## ruthenium monosilicide (Pm-3m, #221), at a constant hydrostatic pressure of 8 GPa
r2SCAN results
lattice constant a: 2.887 angstrom
observed: RuSi (CsCl type, Pm-3m) at ambient pressure: a = 2.909 Å

## tungsten carbide (P-6m2, #187), WC structure, under 4 GPa hydrostatic compression
RPBE results
lattice constant a: 2.922 angstrom
unit-cell parameter c: 2.849 angstrom
observed: WC (hexagonal, P-6m2) at ambient pressure: a = 2.9, c = 2.83 Å

## rock salt Al0.67Sc0.33N with Si on 2.08% of the cation sites and C on 2.08% of the anion sites, stress-free, one quasi-random Al31Sc16SiCN47 cell
r2SCAN+rVV10 results
remark: not checked against measurements
a: 4.214 angstrom

## planar-constrained hexagonal h-GaN with 8.33% of the cations replaced by Sr and 8.33% by Si, σ = 0, single SQS configuration, Ga40Sr4Si4N48
r2SCAN+rVV10 results
remark: not checked against measurements
a: 3.385 angstrom
c lattice parameter: 4.640 angstrom